[HSE06] α-Ga₄GeO₈: lattice thermal conductivity along a at 300 K by the Boltzmann equation in HSE06 = 9.29 W/(m K), lattice thermal conductivity along b at 300 K by the Boltzmann equation in HSE06 = 22.15 W/(m K), lattice thermal conductivity along c at 300 K by the Boltzmann equation in HSE06 = 12.63 W/(m K), free path beyond which half of the heat is carried at 300 K by the Boltzmann equation in HSE06 = 56.5 nm, mean lattice thermal conductivity with one isotope of each element at 300 K by the Boltzmann equation in HSE06 = 15.09 W/(m K), share of the heat-carrying phonons' scattering that is by four-phonon collisions at 300 K by the Boltzmann equation in HSE06 = 4.5 %
[HSE06] orthorhombic Ba₂Cu₃O₅ (Cmmm) (remark: without scattering by spins): lattice thermal conductivity along a at 300 K by the Boltzmann equation in HSE06 = 6.74 W/(m K), lattice thermal conductivity along b at 300 K by the Boltzmann equation in HSE06 = 5.07 W/(m K), lattice thermal conductivity along c at 300 K by the Boltzmann equation in HSE06 = 3.15 W/(m K), mean lattice thermal conductivity with one isotope of each element at 300 K by the Boltzmann equation in HSE06 = 5.01 W/(m K), lattice thermal conductivity in its best direction at 300 K by the Boltzmann equation in HSE06 = 6.74 W/(m K)